## pseudomorphic In0.5Al0.5As layer on an In0.5Ga0.5As(001) substrate, mean line of the regular As atoms inside the In0.5Al0.5As in a stack
HSE06 ΔSCF results
remark: one small model of the interface; the alloy is an ordered stand-in; includes this model's interface dipole
As 3d binding energy shift relative to the average inside the In0.5Ga0.5As layer: -0.04 eV

## α-quartz silica, As_Si–Zr_Si center, charge +1, atom: As with 4 O at 1.66 to 1.69 Å, part of the defect
PBEsol ΔSCF on r²SCAN geometries results
remark: such values missed their lab check
As 3d core-level binding energy shift relative to substitutional As on the Si site in charge state +1: -0.35 eV

## Al2O3/GaAs(001) stack (As-terminated substrate), As atom (bonded to 1 H at 1.51 Å, 1 As at 2.45 Å and 2 Ga at 2.52 to 2.55 Å; 1.6 Å into the GaAs from the interface) in a stack
r²SCAN ΔSCF on HSE06 geometries results
remark: atoms' shifts narrowly missed their lab check; one small model of the interface
As 3d binding energy shift relative to the average inside the GaAs layer: 1.25 eV

## zinc blende gallium arsenide, Mg_Ga, charge -1, atom: As with 3 Ga at 2.42 Å and 1 Mg at 2.54 Å, 2.5 Å from the defect
r²SCAN ΔSCF results
remark: such values missed their lab check; one k-point can split like atoms by about 0.3 eV
As 3d XPS chemical shift relative to the defect-free host: -0.66 eV
initial-state contribution to the As 3d core-level shift relative to the perfect crystal: -0.75 eV
screening contribution to the As 3d binding-energy shift with respect to the pristine crystal: 0.09 eV

## pseudomorphic AlAs layer on a GaAs(001) substrate, As atom (bonded to 4 Al at 2.46 Å; 7.8 Å into the AlAs from the interface) in a stack
PBEsol ΔSCF on HSE06 geometries results
remark: atoms' shifts narrowly missed their lab check; one small model of the interface; includes this model's interface dipole
As 3d binding energy shift relative to the average inside the GaAs layer: -0.09 eV
As 3d BE shift due to initial-state effects, relative to the average BE inside the GaAs: -0.34 eV
core-hole screening contribution to the As 3d shift with respect to the average line in the interior of the GaAs: 0.25 eV

## α-germanium, As_Ge–C_Ge center, at the measured lattice, charge -1, atom: As with 3 Ge at 2.46 to 2.47 Å and 1 C at 3.04 Å, part of the defect
r²SCAN ΔSCF results
remark: such values missed their lab check; one k-point can split like atoms by about 0.3 eV
As 3d core-level binding energy shift relative to substitutional As on the Ge site in charge state +1: -1.26 eV
initial-state contribution to the As 3d core-level shift relative to substitutional As on the Ge site in charge state +1: -1.30 eV
core-hole screening contribution to the As 3d binding-energy shift with respect to substitutional As_Ge with charge +1: 0.04 eV

## c-silicon, As_Si–As_Si center, charge 0, atom: As with 3 Si at 2.35 Å, part of the defect
HSE06 ΔSCF on r²SCAN geometries results
remark: such values missed their lab check; one k-point can split like atoms by about 0.3 eV
As 3d core-level binding energy shift relative to substitutional As on the Si site in charge state +1: -1.50 eV

## Al2O3/In0.5Ga0.5As(001) stack (As-terminated substrate), As atom (bonded to 2 Ga at 2.48 Å and 2 In at 2.63 to 2.70 Å; 3.6 Å from the defect's centre; 4.0 Å into the In0.5Ga0.5As from the interface) at O on As's site with added H (charge 0; 4.4 Å into the In0.5Ga0.5As from the interface) in a stack
PBEsol ΔSCF on HSE06 geometries results
remark: atoms' shifts narrowly missed their lab check; one small model of the interface; the alloy is an ordered stand-in
As 3d CLS vs. the same atom with the defect absent: 0.01 eV
As 3d ΔBE, initial-state part (with defect minus without, same atom): 0.03 eV
final-state component of the As 3d CLS vs. the same atom in the defect-free cell: -0.02 eV

## CuAu-type InGaAs2, H_i–H_i center, In and Ga in alternate (001) planes (the real alloy is mostly random), charge 0, atom: As with 2 Ga at 2.46 to 2.51 Å and 2 In at 2.65 Å, 2.6 Å from the defect
HSE06 ΔSCF on r²SCAN geometries results
remark: such values missed their lab check; one k-point can split like atoms by about 0.3 eV
As 3d XPS chemical shift relative to the defect-free host: -0.03 eV

## Al2O3 on In-terminated InAs(001), As atom (bonded to 4 In at 2.63 to 2.64 Å; 8.2 Å into the InAs from the interface) in a stack
PBEsol ΔSCF on HSE06 geometries results
remark: atoms' shifts narrowly missed their lab check; one small model of the interface
As 3d binding energy shift relative to the average inside the InAs layer: -0.01 eV
As 3d BE shift due to initial-state effects, relative to the average BE inside the InAs: -0.01 eV
core-hole screening contribution to the As 3d shift with respect to the average line in the interior of the InAs: 0.00 eV

## diamond (carbon), As_C–C_i center, charge -1, atom: As with 5 C at 1.79 to 1.99 Å, part of the defect
r²SCAN ΔSCF results
remark: such values missed their lab check
As 3d core-level binding energy shift relative to substitutional As on the C site in charge state +1: -3.12 eV
initial-state contribution to the As 3d core-level shift relative to substitutional As on the C site in charge state +1: -2.85 eV
core-hole screening contribution to the As 3d binding-energy shift with respect to substitutional As_C with charge +1: -0.27 eV

## wurtzite gallium nitride, As_Ga, charge 0, atom: As with 3 N at 1.93 Å, part of the defect
HSE06 ΔSCF on r²SCAN geometries results
remark: such values missed their lab check
As 3d core-level binding energy shift relative to substitutional As on the Ga site in charge state +2: -2.25 eV

## zinc-blende AlAs [F-43m], O on As's site, charge -1, atom: As with 4 Al at 2.45 to 2.86 Å, 3.4 Å from the defect
r²SCAN ΔSCF results
remark: such values missed their lab check
As 3d XPS chemical shift relative to the defect-free host: -0.61 eV
initial-state contribution to the As 3d core-level shift relative to the perfect crystal: -0.51 eV
screening contribution to the As 3d binding-energy shift with respect to the pristine crystal: -0.10 eV

## cubic BAs [F-43m], Ti on B's site, charge +1, atom: As with 3 B at 2.03 to 2.11 Å and 1 Ti at 2.33 Å, 2.3 Å from the defect
HSE06 ΔSCF on r²SCAN geometries results
remark: such values missed their lab check
As 3d XPS chemical shift relative to the defect-free host: 0.01 eV

## HfO2 on In-terminated InAs(001), As atom (bonded to 4 In at 2.63 to 2.65 Å; 8.2 Å into the InAs from the interface) in a stack
r²SCAN ΔSCF on HSE06 geometries results
remark: atoms' shifts narrowly missed their lab check; one small model of the interface
As 3d binding energy shift relative to the average inside the InAs layer: 0.00 eV

## beta-silicon nitride [P6_3/m], As_Si, charge -1, atom: As with 3 N at 1.86 to 1.90 Å, part of the defect
r²SCAN ΔSCF results
remark: such values missed their lab check
As 3d core-level binding energy shift relative to substitutional As on the Si site in charge state +1: -2.72 eV
initial-state contribution to the As 3d core-level shift relative to substitutional As on the Si site in charge state +1: -3.00 eV
core-hole screening contribution to the As 3d binding-energy shift with respect to substitutional As_Si with charge +1: 0.28 eV

## HfO2/GaAs(110), As atom (bonded to 3 Ga at 2.47 to 2.48 Å and 1 Hf at 3.28 Å; 0.7 Å into the GaAs from the interface) in a stack
PBEsol ΔSCF on HSE06 geometries results
remark: atoms' shifts narrowly missed their lab check; one small model of the interface
As 3d binding energy shift relative to the average inside the GaAs layer: -0.36 eV
As 3d BE shift due to initial-state effects, relative to the average BE inside the GaAs: -0.39 eV
core-hole screening contribution to the As 3d shift with respect to the average line in the interior of the GaAs: 0.03 eV

## bixbyite indium oxide [Ia-3], As_O, charge +1, atom: As with 1 O at 1.88 Å and 3 In at 2.40 to 2.58 Å, part of the defect
PBEsol ΔSCF on r²SCAN geometries results
remark: such values missed their lab check
As 3d core-level binding energy shift relative to substitutional As on the In site in charge state +2: -3.19 eV